SnBeS2 (Cm) was studied in HSE06@PBE, where its calculated direct band gap equals 2.892 eV.
K4LiInF8 (C2/m) was studied in HSE06@PBE, where its calculated direct band gap equals 6.305 eV.
Within DFT-PBE, A-type yttrium(III) oxide (P-3m1) is found to have a calculated direct band gap of 4.684 eV. In the lab, Y2O3 (Ia-3) shows a band gap of 5.6 eV (approximate value).
Within HSE06@PBE, an atomically thin sheet of Zr3Cl4F2 (-1.5% in-plane uniaxial strain perpendicular to the shortest lattice vector) is found to have a calculated direct band gap of 1.807 eV.
Within HSE06@PBE, CdZn2S3 (Imm2) (+0.5% biaxial strain in the (100) plane) is found to have a calculated direct band gap of 2.509 eV.
Within PBE0, Mg3GaAlO6 (R3m) is found to have a calculated direct band gap of 5.562 eV.
Within PBE0@PBE, GaAlPAs (Pmm2) is found to have a calculated direct band gap of 2.804 eV.
MgCdZnO3 (P3m1) was studied in hybrid DFT (HSE06), where its calculated direct band gap equals 1.242 eV.
ordered In0.5Al0.5P0.5As0.5 (R3m) was studied in PBEsol+D3, where its calculated direct band gap equals 1.395 eV.
TiRuO3 (R-3) was studied in r2SCANh, where its calculated direct band gap equals 1.626 eV.
Within WC, HfSnO4 (P4/mmm) is found to have a calculated direct band gap of 0.885 eV.
Ag2PbBiI (P3m1) was studied in HSE06@PBE, where its calculated direct band gap equals 0.863 eV.